First-principles data

At the HSE06 on r²SCAN geometries level, a Ga atom (neighbours O at 1.80, 1.82 and 1.90 Å; nearest metal Ga at 2.95 Å; 1.76 Å from the defect) with the most spin in its sphere at an O vacancy (charge +1; the missing O was bonded to 2 Ga and 1 Zn; nearest metals Ga at 1.8 Å, Ga at 1.8 Å, Zn at 2.2 Å, Ga at 3.2 Å and In at 3.4 Å) in amorphous InGaZnO4 of low density (5.24 g/cm³) (remark: a learned potential made the glass; this form is never the stable one in HSE06) shows a s-orbital spin population in the atom's PAW sphere of 0.046 electrons, a p spin population ρp inside the atom's PAW sphere of 0.069 electrons and a d-orbital spin population in the atom's PAW sphere of 0.016 electrons. At the HSE06 on r²SCAN geometries level, a Zn atom (neighbours O at 1.95, 1.97, 1.98 and 2.03 Å; H at 1.74 Å; nearest metal Zn at 2.92 Å; 1.74 Å from the defect) at interstitial H (charge 0; as H on metal; nearest metals Zn at 1.7 Å, Zn at 1.8 Å, In at 3.0 Å, In at 3.1 Å and Zn at 3.2 Å) in amorphous oxide of In and Zn in the atomic ratio 1:1 (remark: a learned potential made the glass; the structure isn't a minimum in HSE06; this form is never the stable one in HSE06) shows a s-orbital spin population in the atom's PAW sphere of -0.015 electrons, a p spin population ρp inside the atom's PAW sphere of -0.009 electrons and a d-orbital spin population in the atom's PAW sphere of 0.075 electrons.